Simulation summary

Crystal, Symmetry, Functional, Remark, Formation energy [eV per atom]
hexagonal Nb₃VSe₈, P6̄m2, LDA, doubtful, -0.83
Nb4Fe2NiPtSn4, I-4, rSCAN, doubtful: it includes the strain energy of another functional's geometry, -0.29